First-principles data

amorphous In-Ga-Zn oxide (In:Ga:Zn = 2:2:1), O atom (neighbours Ga at 1.83 Å (which has 4 O), In at 2.24 Å (6 O), In at 2.24 Å (6 O)), defect-free, quenched sample 2, 1 eV broadening, energy scale calibrated to ZnO's measured peak by r2SCAN with half a core hole (remark: not checked against measurements; a learned potential made the glass) -> peak absorption cross section at the oxygen K edge (1st peak out of 4) 1.18 Mb, σ_abs at O K-edge peak 2 of 4 1.16 Mb, peak absorption cross section σ_peak at the oxygen K edge (3rd peak out of 4) 0.97 Mb, oxygen K-edge X-ray absorption cross section at peak 4 of 4 0.39 Mb
a-In–Ga–Zn–O with cation ratio In:Ga:Zn = 1:1:2, In atom (neighbours O at 2.09, 2.12, 2.20, 2.28 and 2.40 Å; nearest metal Zn at 3.21 Å; 2.24 Å from the defect) at an O vacancy (charge +1; the missing O was bonded to 2 In and 1 Ga; nearest metals Ga at 1.8 Å, In at 2.2 Å, In at 2.2 Å, Ga at 3.3 Å and Ga at 3.5 Å) by HSE06 on r2SCAN geometries (remark: not checked against measurements; a learned potential made the glass; it may ionize in a larger cell; this method's Ga and In couplings were 30 to 70% too small in two measured radicals; the isotropic part lacks core polarization; this form is never the stable one in HSE06) -> isotropic ¹¹⁵In HFCC 990 MHz, ¹¹⁵In HFCC (smallest-magnitude principal component) 957 MHz, second-strongest principal hyperfine coupling to the indium-115 nucleus 961 MHz, principal value of A(¹¹⁵In) with the largest magnitude 1053 MHz
otherwise H-covered Si(110), reaction CH3* + H* → CH4(g) (recombinative desorption) at two top atoms that surface each other across a trough (Ge-CH3 and Ge-H), 1.25 nm² cell by r2SCAN+rVV10 -> zero-point-energy correction to the energy barrier from the initial state of the path -0.11 eV
substrate-free ultrathin film of anatase-type TiO2 (parent space group I41/amd, (101) orientation, 4 cation layers), 2×1 cell, with 2 × (O replaced by NH) on each face per 39 Å² cell by r2SCAN+rVV10 (remark: not checked against measurements) -> tensile surface stress along the 7.55 Å in-plane lattice vector (compression negative) 2.02 N/m, transverse surface stress (90° to the 7.55 Å cell axis, tensile > 0) 0.01 N/m, absolute value of the shear surface stress τxy with x parallel to the 7.55 Å lattice vector 0.03 N/m
aqueous equilibrium [MnCl3(H2O)2]⁻ + Cl⁻ ⇌ [MnCl4]²⁻ + 2 H2O by r2SCAN-D4/SMD//B3LYP-D4 with no outer waters (remark: the same calculation in ωB97M-V/SMD missed its lab check; the method's mean absolute error on like measurements is 8.8 log units) -> lg K for complex formation at 25 °C 6.3
gas-phase reaction SnCl → Sn + Cl by CCSD(T)//PBE0-D3(BJ) (remark: spin-orbit coupling is treated only roughly) -> bond dissociation enthalpy at 298 K 353.0 kJ/mol
zinc-blende aluminium arsenide, Li_{i} diffusion, path: the lowest for long-range travel, charge +1 by DFT-PBEsol (remark: not checked against measurements) -> migration energy barrier 0.63 eV, pressure derivative of the migration barrier, dE_m/dP 2.2 Å³, rate of change of the diffusion barrier with equibiaxial tensile strain in the (001) plane -10 meV/%, minimum strain derivative of the migration barrier over orientations, uniaxial stress along [110] (tensile strain positive) -13 meV/%, upper limit over orientations of the slope of hopping barrier versus tensile strain, uniaxial loading along [110] 4 meV/%
one Cr atom on freestanding single-layer h-BN with an isolated B monovacancy by HSE06+rVV10 on r2SCAN+rVV10 geometries (remark: not checked against measurements; leaving the opening costs more) -> barrier to cross the sheet from its landing position 1.57 eV
freestanding HfO2 membrane with (111) faces and 2 cation layers, derived from the polar oIII polymorph (Pca2_1), polar axis c, with 4 H2O taken up on each face per 45 Å² cell by r2SCAN+rVV10 (remark: not checked against measurements) -> mean M–(μ_3-O) bond distance on the face with positive bound charge 2.10 Å, mean QTAIM charge of O with 3 nearest-neighbour cations at the polarisation's positive face -1.31 e, mean M–(μ_4-O) bond distance on the face with positive bound charge 2.18 Å, mean QTAIM charge of O with 4 nearest-neighbour cations at the polarisation's positive face -1.35 e, mean bond distance to the cation for 1-coordinate OH on the positively polarised face 2.11 Å, average Bader charge qB of OH attached to 1 cation on the positively polarised face -0.70 e
CH3CH(ads) → CH3C(ads) + H(ads) on Al3Sc(111) with mixed Al/Sc termination by rev-vdW-DF2 (remark: this method missed its lab check) -> forward activation barrier from the adsorbed reactant 1.28 eV
AuCu3-type Sn3Y (space group Pm-3m, No. 221) by TASK (remark: not checked against measurements) -> ρ₀λ product (constant mean free path approximation) 9.04 ×10⁻¹⁶ Ω m²
reaction InH2(NH3)(g) + e⁻ → InH(NH3)(g) + H⁻(g) by B2GP-PLYP-D3(BJ)//ωB97X-D3(BJ) (remark: not checked against measurements) -> thermodynamic threshold (T = 0 K) 1.01 eV
Si(100)-(2×1) with one H on each dimer atom and adsorbed SF6, coverage 0.85 per nm², intact by rev-vdW-DF2//r2SCAN+rVV10 (remark: not checked against measurements; at best metastable, as a reacted form is lower in r2SCAN+rVV10) -> Ead (negative values indicate attraction to the surface) -0.19 eV
bond scission of adsorbed H2O that gives OH* and H* on nickel (111) by rev-vdW-DF2 -> stretched O-H bond length in the TS geometry (bond breaking) 1.53 Å, abs(ν_imag) at the TS, rigid slab 862 cm-1, net Bader charge of the adsorbate at the transition state -0.39 e, ZPE correction to Ea,fwd -0.20 eV
an O vacancy with added NH near the interface of amorphous SiO2 on amorphous InGaZnO4 (model 2), 0.5 Å into the amorphous InGaZnO4 from interface 2 by DFT-HSE06 (remark: one site in one model; the defect moves or rebonds away from this site; a lower structure may be missing; the passivant doesn't stay bonded at the defect; not checked against measurements) -> E_bind (>0 = bound) relative to free NH•, charge +2 before and after 1.75 eV, energy gain upon attaching a gas-phase NH radical (EF − E_VBM = 0 in amorphous InGaZnO4) 1.75 eV
the gas-phase dissociative ionization e⁻ + Ir(SiH3)(CO)3 → Ir(CO)3⁺ + SiH3 + 2 e⁻ by B2GP-PLYP-D3(BJ)//ωB97X-D3(BJ) (remark: not checked against measurements) -> thermodynamic threshold (T = 0 K) 10.99 eV
the reaction Al(CH3CH(CH2)CH3)2* + TaCl5* → Al(CH3CH(CH2)CH3)2Cl* + TaCl4* on Al-terminated Al3Ta(110) by RPBE//rev-vdW-DF2 (remark: a lower minimum lies just before the saddle) -> energy barrier measured from the isolated adsorbed reactants 0.39 eV
antipolar orthorhombic (Pbca) HfO2 with uncompensated vacancies on 1.56% of the O sites, clamped to the polar phase's (001) plane at +2% biaxial strain, in its own lowest orientation, Hf32O63 cell by r2SCAN+rVV10 -> volume per cation site 33.51 Å³, average in-plane normal stress, (σ1 + σ2)/2, tension positive 8.0 GPa
α-AlF3(01-12) at its fivefold site, ligand transfer F* + SiCl4 → Cl* + SiFCl3, which hands Cl to a top Al atom (originally bonded to 5 F), 1.92 nm² cell by transition-state theory on HSE06-D3(BJ)//r2SCAN+rVV10 (remark: r2SCAN+rVV10 missed its lab check on barriers; the products lie above the transition state; this method's largest rise lies between other states) -> log10 of the rate per empty site in s⁻¹ for gas-phase reactant at 1 Torr crossing the barrier at 150 °C 3.6, log10 of the rate per empty site in s⁻¹ for gas-phase reactant at 1 Torr crossing the barrier at 250 °C 3.0, log10 of the rate per empty site in s⁻¹ for gas-phase reactant at 1 Torr crossing the barrier at 350 °C 2.6, log10 of the rate coefficient in s⁻¹ for crossing the activation barrier from the adsorbed state, 150 °C 8.3, log10 of the rate coefficient in s⁻¹ for crossing the activation barrier from the adsorbed state, 250 °C 8.9, log10 of the rate coefficient in s⁻¹ for crossing the activation barrier from the adsorbed state, 350 °C 9.4
amorphous Si3N4 with surface densities of 4.3 NH2 and 4.3 NH per nm², RuO4 adsorbed on a full inhibitor layer of trichloro(propyl)silane (bound by Si(nPr)Cl3 + H* → SiC3H7Cl2* + HCl; 2.6 per nm²), less one molecule per cell,, 1.16 nm² cell, gas at 10 Pa by transition-state theory on HSE06-D3(BJ)//r2SCAN+rVV10 (remark: not checked against measurements; one patch of a glass that a learned potential made; the slab has a lower form; with estimated vibrations) -> log10 of the equilibrium fractional coverage by the intact molecule at 250 °C, ignoring reactions -7.5
inward diffusion of B at the stepped Mo(321) surface, 1.8 B atoms/nm², from its most stable site on the surface to that up to 2.15 Å deep by rev-vdW-DF2 + harmonic transition-state theory (remark: not checked against measurements) -> log₁₀ rate constant (s⁻¹) at 200 °C -10.0, log₁₀ rate constant (s⁻¹) at 300 °C -6.0, log₁₀ rate constant (s⁻¹) at 400 °C -3.3
the aqueous reaction SiF3(NHSiH3) + H2SO4 → SiH3(NH2) + SiF3(OS(O)2(OH)), undissociated molecules at 1 mol/L in pure water, no explicit solvent by PBE0-D3(BJ)/SMD//B3LYP-D4 (remark: checked against only a few measurements) -> ΔG_rxn at 25 °C 21.3 kJ/mol
the reaction Ru(acac)2(CO)2* → Ru(acac)2(CO)* + CO* on Ru(0001) precovered with 12.6 Si per nm², 1.59 nm² cell, acac: acetylacetonate by r2SCAN+rVV10//rev-vdW-DF2 (remark: the same calculation in rev-vdW-DF2 missed its lab check on clean surfaces' barriers; the layer has a lower arrangement that the search missed; the search may have missed a lower arrangement of the layer; DFT didn't follow the whole path) -> apparent activation energy relative to the gas-phase reactant -0.28 eV
Ta_i in amorphous Cu50Ta50, relaxed from the largest voids, mean over sites by PBEsol on r2SCAN geometries (remark: not checked against measurements; a learned potential made the glass; other atoms move most in some hops) -> insertion energy at the transition state of the easiest hop, with respect to bulk Ta 2.24 eV
gas-phase reaction BH2(NiPr2) → BH3 + iPrN=CMe2 by PBE0-D3(BJ) (remark: not checked against measurements; the saddle lies below the separated products) -> enthalpy of activation at 298 K (one step) 181.3 kJ/mol, activation entropy ΔS‡ at T = 298 K and p = 1 bar for a single step 4 J/(mol K)
PdF2 (space group Pbca) by RPBE//rev-vdW-DF2 (remark: not checked against measurements; counts from a falsely ferromagnetic state of an element; open d shells are described poorly without a U) -> heat of formation -1.0 eV per atom [measured: PdF2 (phase not stated): formation enthalpy -112 kcal/mol, or -1.62 eV/atom (298 K)]
amorphous SiCN:H dielectric whose H atomic fraction is 39% (represented by Si36N22C28H54), reaction Si-C + CH3OH → Si-OCH3 + H-C of one molecule with one Si-C bond, at the bond with the lowest transition state found by rev-vdW-DF2 on r2SCAN+rVV10 geometries (remark: barely checked against measurements; the glass is a bond-switching model; probably about 0.2 eV too low, to judge by coupled cluster on molecules) -> ETS − E(lowest state of the molecule beside the bond) 1.00 eV
gaseous AlH(NHtBu), name: (tert-butylamido)hydridoaluminium by binary-encounter-Bethe (BEB) theory on Hartree-Fock orbitals with an ωB97M-V threshold (remark: not checked against measurements) -> maximum total electron ionization cross section σ_max 16.4 Å², position of the maximum in the electron ionisation cross-section 70 eV
bare Rh(111) surface, surface Rh atom (bonded to H and 9 Rh; level with the adsorbate-free surface's top heavy atom; one of 7 alike) beside the adsorbed product of the step SiH3* → SiH2* + H* (earlier: SiH4 dissociates at its bond to H), coverage 1.01 per nm² by r2SCAN ΔSCF on r2SCAN+rVV10 geometries (remark: its lab check passed, but had no case like this; two H had left the Si atom beforehand, which the equation doesn't show; the product may have lower forms) -> Rh 3d5/2 XPS peak position on a Fermi-referenced binding-energy scale calibrated with one measured line 306.85 eV, rhodium 3d5/2 core-electron binding energy shift (ΔCEBE) from the same level in the substrate -0.37 eV, Rh 3d5/2 core-level shift excluding final-state screening, relative to the same line of the substrate -0.43 eV, final-state component of the Rh 3d5/2 CLS (referenced to the substrate line) 0.06 eV
isolated slab with 6 metal-atom layers built from bulk P21/c Hf0.5Zr0.5O2 in the (010) orientation, Hf and Zr in alternate planes, with 2 NH3 taken up on each face per 27 Å² cell by r2SCAN+rVV10 (remark: not checked against measurements; sensitive to the arrangement of H) -> cation layer 1–2 spacing change vs. bulk (layer 1 on the higher-E_vac side) 0.0 %, cation layer 2–3 spacing change vs. bulk (layer 1 on the higher-E_vac side) 0.3 %, cation layer 3–4 spacing change vs. bulk (layer 1 on the higher-E_vac side) -0.1 %, cation layer 4–5 spacing change vs. bulk (layer 1 on the higher-E_vac side) 0.2 %, cation layer 5–6 spacing change vs. bulk (layer 1 on the higher-E_vac side) 0.0 %
adsorbed CH3CH(CH3)OH on Si-terminated C54-TiSi2(111) by optB88-vdW//rev-vdW-DF2 (remark: the same calculation in rev-vdW-DF2 missed its lab check on binding energies) -> adsorption Gibbs free energy ΔG_ads(T, p) at T = 200 °C and p = 10 Pa, harmonic approximation 0.59 eV, adsorption Gibbs free energy ΔG_ads(T, p) at T = 300 °C and p = 10 Pa, harmonic approximation 0.83 eV, adsorption Gibbs free energy ΔG_ads(T, p) at T = 400 °C and p = 10 Pa, harmonic approximation 1.07 eV
lutetium-doped wurtzite AlN (16.7% of cation sites), (0001) film at -3% biaxial strain, one quasi-random Al40Lu8N48 cell, single domain by DFT-PBEsol (remark: not checked against measurements) -> piezoelectric coefficient e33 1.16 C/m², piezoelectric coefficient e31 -0.77 C/m², piezoelectric coefficient e15 -0.57 C/m², substrate-clamped piezoelectric coefficient (e31,f) -1.21 C/m²